With ωB97M-V/C-PCM//B3LYP-D4, we obtain for the aqueous cleavage of the Si-N bond of SiF3-N(SiH3)2 (a cluster model of silicon nitride) by water (6 further explicit waters, in pure water, associative path) (remark: this method missed its lab check; the vibrations don't confirm a saddle; ωB97M-V's Si-N barriers are far below those from measured etch rates) an activation free energy at 25 °C (largest rise from the reactants or any earlier minimum) of 36.3 kJ mol⁻¹ and a base-10 logarithm of the per-bond Eyring rate (s⁻¹) in neat water at 25 °C of 6.4.

Calculations on hydrolysis of the Al–N bond in the AlN cluster model AlCl2(H2O)-NH2 by H2O in aqueous solution (hydrolysis in pure H₂O, 3 explicit waters in addition to the reactants) with r²SCAN-D4/SMD//B3LYP-D4 (remark: this method missed its lab check; the metal has fewer neighbors than in many solids, so may react far more easily than its film; the metal may hold too few waters; ωB97M-V's barriers on metals are below measured ones) yield an activation free energy at 25 °C (largest rise from the reactants or any earlier minimum) of 35.4 kJ mol⁻¹ and a base-10 logarithm of the per-bond Eyring rate (s⁻¹) in neat water at 25 °C of 6.6.

Calculations on the aqueous cleavage of the Si-H bond of Si(SiH3)2(OH)-H (a cluster model of silicon) by HF with H3O⁺ (3 further explicit waters, etchant at 1 mol/L, its parts already together, an alternative to the lowest path found, associative path) with ωB97M-V/SMD//B3LYP-D4 (remark: this method missed its lab check) yield an activation free energy at 25 °C (largest rise from the reactants or any earlier minimum) of 72.6 kJ mol⁻¹.

With r²SCAN-D4/SMD//B3LYP-D4, we obtain for aqueous-phase scission of the Si-N linkage of the cluster SiF3-N(SiH3)2 (model for Si3N4) by AcOH (3 additional explicit H₂O, etchant at 1 mol L⁻¹, alternative pathway (associative) rather than the lowest found) (remark: this method missed its lab check; rough, as a constrained structure stands in for a saddle; ωB97M-V's Si-N barriers are far below those from measured etch rates) an activation free energy at 25 °C (largest rise from the reactants or any earlier minimum) of 35.5 kJ mol⁻¹.

With LC-ωPBE-D3(BJ)/SMD//B3LYP-D4, we obtain for the aqueous cleavage of the Ta-O bond of TaO(OH)2-OTaO(OH)2 (a cluster model of Ta2O5) by oxalic acid (3 further explicit waters, etchant at 1 mol/L, a path on which the metal first binds the new group) (remark: this method missed its lab check; the metal has fewer neighbors than in many solids, so may react far more easily than its film; the metal may hold too few waters; ωB97M-V's barriers on metals are below measured ones; forms with a further bridge, which can be much lower, were left out) an activation free energy at 25 °C (largest rise from the reactants or any earlier minimum) of 65.2 kJ mol⁻¹ and a log10(k_Eyring/s⁻¹) per bond at 25 °C with 1 mol/L etchant of 1.4.

Calculations on the aqueous cleavage of the Hf-O bond of HfF3-OHf(OH)3 (a cluster model of HfO2) by HF with H3O⁺ (3 further explicit waters, etchant at 1 mol/L, its parts already together, an alternative to the lowest path found, a path on which the metal first binds the new group) with LC-ωPBE-D3(BJ)/SMD//B3LYP-D4 (remark: this method missed its lab check; a structure keeps a stray imaginary mode; the metal has fewer neighbors than in many solids, so may react far more easily than its film; the metal may hold too few waters; ωB97M-V's barriers on metals are below measured ones; forms with a further bridge, which can be much lower, were left out) yield an activation free energy at 25 °C (largest rise from the reactants or any earlier minimum) of 54.0 kJ mol⁻¹.

Calculations on Ge-H oxidation of GeH(GeH3)(OH)-H (Ge cluster model) by H2O2(aq) (extra explicit H2O: 3, etchant: 1 M, path: alternative to the lowest found, mechanism: one-step oxidation) with ωB97M-V/C-PCM//B3LYP-D4 (remark: this method missed its lab check; probably too high, as this functional overestimates saddles with a long O-O bond; ωB97M-V's barriers for Ge and SiGe are far above those from measured etch rates) yield an activation free energy at 25 °C (largest rise from the reactants or any earlier minimum) of 164.4 kJ mol⁻¹.

Calculations on Si–O bond cleavage in Si(OH)F2-OSiH3 (a cluster model of SiO2) by HF in aqueous solution (4 additional explicit H₂O, etchant at 1 mol L⁻¹, alternative pathway (associative) rather than the lowest found) with ωB97M-V/SMD//B3LYP-D4 (remark: this method missed its lab check) yield an activation free energy at 25 °C (largest rise from the reactants or any earlier minimum) of 37.6 kJ mol⁻¹.